CdSn3O4 (P4mm) by rev-vdW-DF2 => average electron effective mass 0.94 m0
CsPbI3 (I4/mcm), +2.4% uniaxial strain along [100] by AM05 => average electron effective mass 0.18 m0
tetragonal strontium tungstate, +3.6% uniaxial deformation along [001] by optB88-vdW => average electron effective mass 2.89 m0
Mo4SSe7 (Pm), +1.2% uniaxial deformation along [100] by rVV10 (remark: doubtful) => average electron effective mass 0.56 m0
Zn6MoWN8 (Pm), +0.5% biaxial strain parallel to (010) by r2SCAN => average electron effective mass 1.53 m0
Bi2FeAlO6 (R3), +1.5% biaxial strain parallel to (0001) by PBE (remark: doubtful) => average electron effective mass 7.09 m0
indium(I) chloride (InCl), isolated sheet, at the lattice parameters of InBr by PBE => average electron effective mass 0.37 m0
Ge5Si (Imm2) by LDA (remark: doubtful) => average electron effective mass 0.25 m0
BeCd4Zn3S8 (Pm) by r2SCAN+D4 => average electron effective mass 0.21 m0
layered Li2MnO3, +3% (001) biaxial strain, out-of-plane dimension fixed by LDA (remark: doubtful) => average electron effective mass 4.12 m0
Sc2GaAlO6 (P-6m2), -2.4% biaxial strain parallel to (0001) by PBEsol => average electron effective mass 0.57 m0
Rb2CaH2Cl2 (P4/mmm) by r2SCAN+D3(BJ) => average electron effective mass 0.90 m0
In2Ga3P5 (R3m) by r2SCAN => average electron effective mass 0.15 m0
YScInN3 (I4mm), +3% biaxial strain in the (110) plane by PBE => average electron effective mass 0.16 m0
sulvanite Cu3VS4 (P-43m) by r2SCAN => average electron effective mass 1.76 m0
Ruddlesden–Popper Li2SrNb2O7 (I4/mmm), +1% uniaxial deformation along [001] by LDA => average electron effective mass 0.40 m0
Hf2ZrTiSe8 (I-4) by PBEsol (remark: doubtful: the gap is so narrow that the bands may be inverted) => average electron effective mass 1.12 m0
NiH2O2, isolated sheet by r2SCAN => average electron effective mass 0.71 m0
rock-salt LiCl (Fm-3m), -2% biaxial strain in the (001) plane by PBE => average electron effective mass 0.46 m0
SrPbTi2O6 (Amm2) by PBEsol (remark: doubtful) => average electron effective mass 0.75 m0
Ca3SbPO8 (R3m) by LAK => average electron effective mass 0.48 m0
hafnium germanate (HfGeO4) (I4_1/a) by mBJ => average electron effective mass 0.90 m0
Mg5ZnO6 (C2/m) by PBE => average electron effective mass 0.33 m0
Mg2ZrSiO6 (R3) by PBE+U => average electron effective mass 0.96 m0